Computed values

crystal	case	functional	remark	log10 of the uptake rate on Cu(111) over that on HfO2 (150 °C)	log10 of the uptake rate on Cu(111) over that on HfO2 (250 °C)
bare Cu(111) as against amorphous HfO2 with 6.7 × 10¹⁴ OH/cm²	initial uptake of (cyclopentadienyl)tris(dimethylamido)hafnium after the inhibitor 2,2,6,6-tetramethyl-3,5-heptanedione (enol) (100 Pa; a layer with a one-molecule gap in each cell wherever it stays), at 10 Pa precursor	transition-state theory on optB88-vdW//r2SCAN+rVV10 (no better than guessing on published processes)	r2SCAN+rVV10 missed its lab check on sticking probabilities; first steps on ideal surfaces, not a film's selectivity; one patch of a glass that a learned potential made; this approach missed its lab check on selectivity; uptake on Cu(111) may be too high	0.0	0.0